With rev-vdW-DF2, we obtain for the band of the bend of OH bonded to Hf and Si (one mode per cell) at the reacting site after the step O-HfCl3* + tBuOH → O-HfCl2(OtBu)* + HCl (earlier: HfCl4 binds at O-H and loses Cl as HCl) on α-cristobalite SiO<sub>2</sub>(101) surface with 4.9 single silanol groups per nm² (1.6 nm² surface cell) (remark: not checked against measurements; the product may have lower forms) an infrared intensity (per cell, field normal to the surface) of 190 km/mol.